First-principles data

When ScTaSe2Te2 in P3m1 (-2% uniaxial strain along [11-20]) is calculated with PBE+D3(BJ) (remark: doubtful: the k-mesh, or the interpolation on it, may be too coarse), the density of electronic states g(E) within roughly 0.2 eV on either side of the Fermi level is 0.637 states/eV per atom.

When orthorhombic ordered Sr$_{0.5}$Ca$_{0.5}$RuO$_{3}$ in Amm2 (+1.6% strain along [001], no Poisson relaxation) is calculated with MACE-MPA-0 (machine-learned potential), the strain energy E$_{s}$ is 1.921 meV atom⁻¹ and the uniaxial stress (+ tensile, − compressive) is 3.173 GPa.

When tetragonal WTeO$_{6}$ in I4/m is calculated with PBE, the density is 6.264 g/cm^3, the average distance from each atom to its closest neighbor is 1.911 angstrom, the cell parameter a is 5.317 angstrom, the c-axis length is 7.642 angstrom and the average of the 5 shortest interatomic distances from the Te site is 1.917 angstrom.

We ran PBE on delta-Ni$_{2}$Al$_{3}$ and found that its density of electronic states g(E) within roughly 0.2 eV on either side of the Fermi level is 0.270 states/eV per atom.

When L12 FeNi3 in Pm-3m (+1.5% uniaxial strain along [111], other dimensions held) is calculated with PBEsol, the average distance from each atom to its closest neighbor is 2.466 angstrom, the distance from nickel to the closest atom in its first coordination shell is 2.466 angstrom and the maximum first-shell Ni–neighbour separation r$_{max}$ is 2.491 angstrom.

When orthorhombic ordered Sn$_{0.5}$Ge$_{0.5}$O$_{2}$ in Cmmm (+1.5% shear deformation between [100] and [001]) is calculated with MACE-MPA-0 (machine-learned potential), the strain energy E$_{s}$ is 1.068 meV atom⁻¹ and the shearing stress (τ) is 2.050 GPa.

We ran MACE-MPA-0+D3(BJ) (machine-learned potential) on NaLiTaNbO6 in R3 (+3.6% uniaxial strain along [0001], other dimensions held) and found that its strain energy E$_{s}$ is 4.701 meV atom⁻¹ and its uniaxial stress (+ tensile, − compressive) is 3.077 GPa.

When monoclinic Y$_{3}$InN$_{4}$ in C2/m (C2/m site ordering, fraction of unlike pairs = 46%) is calculated with MACE-MPA-0+D3(BJ) (machine-learned potential), the mean atomic volume is 14 Å³/atom.

When hexagonal Ti$_{6}$GaSb in P-6m2 (at p = 5 GPa) is calculated with r2SCAN, the volume change is -3.530 %.

We ran PBE on tetragonal Fe$_{2}$PtPd in I4/mmm and found that its mean atomic volume is 14 Å³/atom.

When W2MoO9 in Cmmm (-2.4% uniaxial strain along [010]) is calculated with HSE06@PBE, the calculated band-gap energy is 1.9 eV.

When trigonal TiPtS$_{2}$Se$_{2}$ in P-3m1 is calculated with rev-vdW-DF2, the E$_{f}$ is -0.9 eV per atom.

We ran HSE06@PBE on cubic CsRbPtCl$_{6}$ in F-43m (at p = 4.5 GPa) and found that its calculated minimum direct band gap is 2.931 eV.

When natrite (sodium carbonate) (+3% biaxial strain parallel to (010)) is calculated with HSE06@PBE, the calculated band-gap energy is 5.4 eV.

We ran optB88-vdW on trigonal BaMg$_{2}$P$_{2}$ in P-3m1 (+1.5% biaxial strain parallel to (0001)) and found that its effective mass of electrons is 0.40 mₑ.

When rock-salt yttrium nitride (uniaxially strained by +0.8% along [110]) is calculated with PBEsol, the strain energy E$_{s}$ is 0.792 meV atom⁻¹ and the uniaxial stress (+ tensile, − compressive) is 2.426 GPa.

We ran MACE-MPA-0 (machine-learned potential) on trigonal InBN$_{2}$ in P3m1 and found that its mean atomic volume is 11 Å³/atom.

We ran revPBE on Zn2SeTe in P3m1 (+1.5% biaxial strain in the (11-20) plane, other dimensions held) (remark: doubtful: it includes the strain energy of another functional's geometry) and found that its strain energy E$_{s}$ is -2.905 meV atom⁻¹.

When orthorhombic InGaAlN$_{3}$ in Cmc2$_{1}$ (at p = 10 GPa) is calculated with PBEsol (remark: doubtful), the reciprocal of the direction-averaged inverse hole effective mass is 0.589 mₑ.

We ran LAK on tetragonal TiNi$_{15}$Al$_{4}$ in P4/mmm (+1.5% biaxial strain parallel to (110)) (remark: doubtful) and found that its density of electronic states g(E) within roughly 0.4 eV on either side of the Fermi level is 0.796 states/eV per atom.

We ran HSE03 on a sheet of Hf3ZrSe8 (+6% uniaxial strain along a shortest lattice vector) and found that its calculated minimum direct band gap is 1.145 eV.

When rhombohedral ordered Ga$_{0.5}$Al$_{0.5}$Sb in R3m (uniaxially strained by -1.5% along [0001]) is calculated with HSE06@PBE, the calculated band-gap energy is 0.7 eV.

When CdMnTe2 in Cm is calculated with PBEsol (remark: doubtful), the effective mass of electrons is 1.62 mₑ.

We ran LAK on shandite Ni$_{3}$Sn$_{2}$S$_{2}$ and found that its density of electronic states g(E) within roughly 0.2 eV on either side of the Fermi level is 0.386 states/eV per atom.

We ran PBE on trigonal Co$_{2}$ZrSi$_{6}$ in P-3m1 ((11-20) in-plane biaxial strain of +2%, no out-of-plane cell relaxation) and found that its average distance from each atom to its closest neighbor is 2.373 angstrom, its distance from zirconium to the closest atom in its first coordination shell is 2.796 angstrom and its maximum first-shell Zr–neighbour separation r$_{max}$ is 3.099 angstrom.

We ran r2SCAN on orthorhombic Ti$_{8}$CN$_{7}$ in Cmmm (+3% biaxial strain parallel to (001)) and found that its mean atomic volume is 10 Å³/atom.

When monoclinic Bi$_{3}$Se$_{4}$Br in C2/m (uniaxially strained by -1.6% along [010]) is calculated with GFN1-xTB (tight binding), the mean atomic volume is 25 Å³/atom.

When trigonal ordered W$_{0.5}$Mo$_{0.5}$Se$_{1.5}$Te$_{0.5}$ in P3m1 (uniaxially strained by -3% along [1-100]) is calculated with rev-vdW-DF2, the average transverse strain is 0.613 %.

When tetragonal ordered W$_{0.5}$Mo$_{0.5}$O$_{3}$ in P4/mmm (at p = 8 GPa) is calculated with PBEsol, the mean atomic volume is 13 Å³/atom.

We ran MACE-MPA-0+D3(BJ) (machine-learned potential) on LaGaIn2O6 in R3 and found that its elastic constant C$_{44}$ is 50.50 GPa, its Poisson's ratio (Hill) is 0.324, its v$_{L}$ (polycrystal) is 5.491 km s⁻¹, its polycrystalline shear wave velocity is 2.800 km s⁻¹ and its Debye characteristic temperature from elastic data is 399.1 K.

When Mo2Al2CN3 in P3m1 is calculated with PBE, the density of electronic states g(E) within roughly 0.2 eV on either side of the Fermi level is 0.330 states/eV per atom.

We ran PBE on orthorhombic NbFe in Cmmm (remark: not the ground state) and found that its calculated band-gap energy is 0.0 eV.